Simulation summary

amorphous InGaZnO4 with 6.9 OH per nm², reaction O-H* + Ru(PhEt)(Et-chd) → O-Ru(PhEt)(Et-chd·H)* (Ru(PhEt)(Et-chd) = (1-ethyl-1,4-cyclohexadiene)(ethylbenzene)ruthenium), 1.16 nm² cell, gas at 10 Pa; transition-state theory on HSE06-D3(BJ)//r²SCAN+rVV10 (remark: r2SCAN+rVV10 missed its lab check on sticking probabilities; a lower path may exist; crowded by its periodic images; one patch of a glass that a learned potential made; the slab has a lower form); Arrhenius activation energy for reaction from the adsorbed state (250 °C): 1.25 eV; log10 k<sub>fwd</sub> (k<sub>fwd</sub> in s⁻¹, adsorbed reactant) at 250 °C: -0.2; log10 of the rate constant of the reverse reaction in s⁻¹ at 250 °C: 6.2; base-10 logarithm of the per-site forward rate in s⁻¹ at 250 °C, assuming no reverse reaction: -2.7
amorphous MoO3 with 4.1 OH per nm² (a model of molybdenum's native oxide), carrying the product of Mo(MeCp)(CO)2(NO) → Mo(MeCp)(CO)(NO)* + CO, reaction Mo(MeCp)(CO)(NO)* + H2 → MoH(CO)(NO)* + MeCpH, 1.46 nm² cell; rev-vdW-DF2//r²SCAN+rVV10 (remark: not checked against measurements; its electronic state is in doubt; one patch of a glass that a learned potential made; the precursor's own reaction is doubtful); reaction energy between isolated reactants and isolated products: 1.60 eV; desorption energy of the gaseous by-product: 1.00 eV
amorphous HfO<sub>2</sub> with 6.7 OH per 100 Å² of surface, reaction C3H4F3S* → C3H3F3 + S* + H* at a full inhibitor layer of CF3C2H4SH (bound by CF3C2H4SH + OH* → C3H4SF3* + H2O; 3.3 per nm²), lateral cell area: 1.19 nm²; r²SCAN+rVV10 (remark: one patch of a glass that a learned potential made); Bader charge on the reacting O atom in the transition state: -1.34 e; Bader charge on the reacting S atom in the transition state: -0.95 e; Bader charge on the reacting H atom in the transition state: 0.56 e
clean ruthenium (0001) surface, reaction Ru(EtCp)2 → C14H17Ru* + H* (by C-H scission; Ru(EtCp)2 = bis(ethylcyclopentadienyl)ruthenium) at a full inhibitor layer of butyl(dimethylamino)dimethylsilane (bound by SiMe2(nBu)(NMe2) → SiC8H20N* + ½ H2; 1.9 per nm²), at a gas pressure of 10 Pa, in a 1.57 nm² simulation cell; transition-state theory on optB88-vdW//r²SCAN+rVV10 (remark: not checked against measurements; an unconfirmed saddle; assumes that the H is carried off; the inhibitors move aside, over an unknown barrier; with estimated vibrations); log10(net TOF / s⁻¹) at 150 °C, without competing reactions: -1.6; log10(net TOF / s⁻¹) at 250 °C, without competing reactions: -1.6; log10(net TOF / s⁻¹) at 350 °C, without competing reactions: -1.6
clean cobalt (0001) surface, reaction MoCl5 → MoCl4* + Cl* at a full inhibitor layer of butanal (bound by butanal → C4H7O* + ½ H2; 6.1 per nm²), at a gas pressure of 10 Pa, in a 1.47 nm² simulation cell; transition-state theory on rev-vdW-DF2//r²SCAN+rVV10 (remark: not checked against measurements; a product has no bond to the surface, and might desorb; an unconfirmed saddle; the inhibitors move aside, over an unknown barrier; with estimated vibrations); log10 of the rate constant of the reverse reaction in s⁻¹ at 400 °C: -3.6
distorted cubic TaN(100), bare, MoO2Cl2 adsorbed on a full inhibitor layer of acetic acid (bound by AcOH → C2H3O2* + ½ H2; 5.2 per nm²), less one molecule per cell,, at a gas pressure of 10 Pa, in a 1.54 nm² simulation cell; transition-state theory on optB88-vdW//r²SCAN+rVV10 (remark: not checked against measurements; its electronic state is in doubt; the ideal slab's distortion is peculiar to this cell; with estimated vibrations); log10 of the equilibrium site occupancy (fraction of sites) by the intact molecule at 400 °C, neglecting reactions: 0.0
TiN (100), bare, reaction [C11H19O2]* + Ru(tmm)(CO)3 → [C11H19O2]Ru(tmm)(CO)2* + CO (Ru(tmm)(CO)3 = tricarbonyl(trimethylenemethane)ruthenium) at a full inhibitor layer of 2,2,6,6-tetramethyl-3,5-heptanedione (enol) (bound by Hthd → C11H19O2* + ½ H2; 1.7 per nm²), less one molecule per cell,, lateral cell area: 1.78 nm²; optB88-vdW//r²SCAN+rVV10 (remark: not checked against measurements; a lower path may exist; a structure isn't fully relaxed; from a constrained structure, not a true saddle; its electronic state is in doubt); saddle-point energy relative to the isolated reactants: 2.51 eV; activation barrier from the adsorbed state: 3.86 eV
clean copper (111) surface, reaction Co(CO)3(NO) → Co(CO)2(NO)* + CO* at a full inhibitor layer of aniline (bound by aniline → C6H6N* + ½ H2; 5.4 per nm²), at a gas pressure of 10 Pa, in a 1.48 nm² simulation cell; transition-state theory on rev-vdW-DF2//r²SCAN+rVV10 (remark: not checked against measurements; a surface atom is drawn up, over an unknown barrier; an unconfirmed saddle; the product can fall back, so it assumes a further step that takes 1 s; with estimated vibrations); log10(net TOF / s⁻¹) at 150 °C, without competing reactions: -37.2; log10(net TOF / s⁻¹) at 250 °C, without competing reactions: -32.6; log10(net TOF / s⁻¹) at 350 °C, without competing reactions: -29.4
bare Mo(110), reaction [C4H9S]* + Si(OH)(OtBu)3 → OH* + [C4H9S]Si(OtBu)3 (Si(OH)(OtBu)3 = tris(tert-butoxy)(hydroxy)silane) at a full inhibitor layer of butanethiol (bound by BuSH → C4H9S* + ½ H2; 5.9 per nm²), less one molecule per cell,, 1.54 nm² cell, gas at 10 Pa; transition-state theory on optB88-vdW//r²SCAN+rVV10 (remark: not checked against measurements; a surface atom is drawn up, over an unknown barrier; from a constrained structure, not a true saddle; the final products' energy is unknown; with estimated vibrations); log10(net TOF / s⁻¹) at 150 °C, without competing reactions: -80.6; log10(net TOF / s⁻¹) at 250 °C, without competing reactions: -65.9; log10(net TOF / s⁻¹) at 350 °C, without competing reactions: -55.9
bare W(110), tetrakis(ethylmethylamido)hafnium adsorbed on a full inhibitor layer of aniline (bound by aniline → C6H6N* + ½ H2; 2.7 per nm²), less one molecule per cell,, 1.48 nm² cell; rev-vdW-DF2//r²SCAN+rVV10 (remark: not checked against measurements); molecular E<sub>ads</sub>, negative for exothermic adsorption: -1.06 eV
hydroxylated (0001) surface of wurtzite ZnO with 5.6 bridging OH groups per nm², reaction O-H* + Ru(EtCp)2 → O-Ru(EtCp)* + EtCpH (Ru(EtCp)2 = bis(ethylcyclopentadienyl)ruthenium) at a full inhibitor layer of aniline (bound by aniline + OH* → C6H6N* + H2O; 4.9 per nm²), at a gas pressure of 10 Pa, in a 1.44 nm² simulation cell; transition-state theory on optB88-vdW//r²SCAN+rVV10 (remark: not checked against measurements; from a constrained structure, not a true saddle; the polar slab has an unscreened field; with estimated vibrations); log10 k<sub>fwd</sub> (k<sub>fwd</sub> in s⁻¹, adsorbed reactant) at 250 °C: -79.9
Si(100)-(2×1), with one H on each dimer atom versus amorphous SiO2 with 4.1 OH per nm², initial uptake of bis(acetylacetonato)dicarbonylruthenium with no inhibitor, precursor at 10 Pa; transition-state theory on HSE06-D3(BJ)//r²SCAN+rVV10 (no better than guessing on published processes) (remark: r2SCAN+rVV10 missed its lab check on sticking probabilities; first steps on ideal surfaces, not a film's selectivity; one patch of a glass that a learned potential made; the slab has a lower form; this approach missed its lab check on selectivity; uptake on H-terminated Si may be too low; uptake on SiO2 is rough); log₁₀[r<sub>uptake</sub>(H-terminated Si)/r<sub>uptake</sub>(SiO<sub>2</sub>)] at 250 °C: -4.7; log₁₀[r<sub>uptake</sub>(H-terminated Si)/r<sub>uptake</sub>(SiO<sub>2</sub>)] at 350 °C: -4.5
a-Si<sub>3</sub>N<sub>4</sub> surface bearing 4.3 NH<sub>2</sub> groups and 4.3 NH groups per nm², Mo(CO)6 adsorbed on a full inhibitor layer of octylphosphonic acid (bound by OctPO3H2 + NH2* → PC8H18O3* + NH3; 4.3 per nm²), at a gas pressure of 10 Pa, in a 1.16 nm² simulation cell; transition-state theory on HSE06-D3(BJ)//r²SCAN+rVV10 (remark: not checked against measurements; one patch of a glass that a learned potential made; the slab has a lower form; with estimated vibrations); log10 of the equilibrium site occupancy (fraction of sites) by the intact molecule at 250 °C, neglecting reactions: -8.4
amorphous SiO<sub>2</sub> with 4.1 OH per 100 Å² of surface, reaction O-[C5H10F3Si]* + MoCl5 → O-MoCl4* + [C5H10F3Si]Cl at a full inhibitor layer of (dimethylamino)dimethyl(3,3,3-trifluoropropyl)silane (bound by SiMe2(C2H4CF3)(NMe2) + H* → SiC5H10F3* + C2H7N; 2.1 per nm²), at a gas pressure of 10 Pa, in a 1.45 nm² simulation cell; transition-state theory on rev-vdW-DF2//r²SCAN+rVV10 (remark: not checked against measurements; one patch of a glass that a learned potential made; the slab has a lower form; with estimated vibrations); log10 k<sub>fwd</sub> (k<sub>fwd</sub> in s⁻¹, adsorbed reactant) at 400 °C: -4.3
amorphous Al<sub>2</sub>O<sub>3</sub> with 7.2 OH per 100 Å² of surface, reaction WF6 → WF5* + F* at a full inhibitor layer of bis(dimethylamino)dimethylsilane (bound by SiMe2(NMe2)2 + H* → SiC4H12N* + C2H7N; 1.8 per nm²), at a gas pressure of 10 Pa, in a 1.11 nm² simulation cell; transition-state theory on HSE06-D3(BJ)//r²SCAN+rVV10 (remark: not checked against measurements; a product has no bond to the surface, and might desorb; a surface atom is drawn up, over an unknown barrier; from a constrained structure, not a true saddle; one patch of a glass that a learned potential made; other bonds change too; the slab has a lower form; the top may be a constrained point on the way into the layer; with estimated vibrations); log10(net TOF / s⁻¹) at 250 °C, without competing reactions: 0.0; log10(net TOF / s⁻¹) at 400 °C, without competing reactions: -0.2; log10(net TOF / s⁻¹) at 550 °C, without competing reactions: -0.4
clean platinum (111) surface, reaction MoO2(acac)2 → C10H13MoO6* + H* (by C-H scission; MoO2(acac)2 = bis(acetylacetonato)dioxomolybdenum), lateral cell area: 1.67 nm²; rev-vdW-DF2//r²SCAN+rVV10 (remark: r2SCAN+rVV10 missed its lab check on barriers; its electronic state is in doubt); activation barrier from the adsorbed state: 0.74 eV; saddle-point energy relative to the isolated reactants: -1.01 eV
amorphous WO3 with 4.1 OH per nm² (a model of tungsten's native oxide), carrying the product of O-H* + MoCp2H2 → O-MoH2(C5H5)* + CpH, reaction MoH2(C5H5)* + H2 → MoH3(C5H5)* + H* (with that H on an atom that held the fragment), at a gas pressure of 10 Pa, in a 1.46 nm² simulation cell; transition-state theory on r²SCAN+rVV10 (remark: not checked against measurements; a higher saddle may lie on the way; an unconfirmed saddle; its electronic state is in doubt; one patch of a glass that a learned potential made); log10 of the rate constant of the reverse reaction in s⁻¹ at 250 °C: 3.5
AlN(0001), with NH2 on three in four of the top Al atoms and NH3 on the rest, carrying the product of N-H* + Ru(EtCp)(NC4H4) → N-Ru(EtCp)* + pyrrole, reaction Ru(EtCp)* + H2 → RuH(EtCp)* + H* (with that H on an atom that held the fragment), 1.00 nm² cell; r²SCAN+rVV10 (remark: the polar slab has an unscreened field; the precursor's own reaction is doubtful); r(H–N) for the bond formed, product structure: 1.01 Å; r(Ru–H) for the bond formed, product structure: 1.64 Å
Si(110) slab with one H adsorbed on each Si atom of the top layer, reaction Si-H* + HfCp(NMe2)3 → Si-Hf(C5H5)(NMe2)2* + HNMe2 (HfCp(NMe2)3 = (cyclopentadienyl)tris(dimethylamido)hafnium), at a gas pressure of 10 Pa, in a 1.25 nm² simulation cell; transition-state theory on optB88-vdW//r²SCAN+rVV10 (remark: r2SCAN+rVV10 missed its lab check on sticking probabilities; a higher saddle may lie on the way); log10(net TOF / s⁻¹) at 150 °C, without competing reactions: -2.4; log10(net TOF / s⁻¹) at 250 °C, without competing reactions: -2.5; log10(net TOF / s⁻¹) at 350 °C, without competing reactions: -2.5; log10(net TOF / s⁻¹) at 450 °C, without competing reactions: -2.5